## Ga4Zn2Ag5 (C2/m, monoclinic)
GGA-PBEsol results
formation energy from the elements: -0.02 eV atom⁻¹

## Sr2Te3Se3 (Cm)
HSE results
formation energy from the elements: -1.02 eV atom⁻¹

## In3Ru (P42/mnm, tetragonal)
vdW-DF2 results
remark: doubtful: it includes the strain energy of another functional's geometry
formation energy from the elements: 0.09 eV atom⁻¹

## L12 Ni3Ge (Pm-3m, cubic)
SevenNet-l3i5 (machine-learned potential) results
formation energy from the elements: -0.28 eV atom⁻¹
experiment: formation enthalpy -0.303 eV/atom

## CuAu2Ag7 (Pm, monoclinic)
r2SCAN+SOC results
remark: doubtful: it includes the strain energy of another functional's geometry
formation energy from the elements: -0.01 eV atom⁻¹

## ZrCuP2 (P4/nmm, tetragonal)
HSE results
remark: doubtful: it includes the strain energy of another functional's geometry
formation energy from the elements: -0.88 eV atom⁻¹

## VOF (P41212)
GGA-PBEsol results
formation energy from the elements: -2.51 eV atom⁻¹

## Sc3Ru2Al (P4/mmm)
GGA-PBEsol results
formation energy from the elements: -0.56 eV atom⁻¹

## GaInZnPd4Sc (Immm, orthorhombic)
LDA results
remark: doubtful: it includes the strain energy of another functional's geometry
formation energy from the elements: -0.67 eV atom⁻¹

## ordered Sr3In0.5Al0.5 (I4/mmm, tetragonal)
HSE results
remark: doubtful: it includes the strain energy of another functional's geometry
formation energy from the elements: -0.14 eV atom⁻¹

## Y2Cu2GeSn (P3m1, trigonal)
r²SCAN results
formation energy from the elements: -0.70 eV atom⁻¹

## Pb5Se3Te2 (Immm)
LDA results
remark: doubtful: it includes the strain energy of another functional's geometry
formation energy from the elements: -0.42 eV atom⁻¹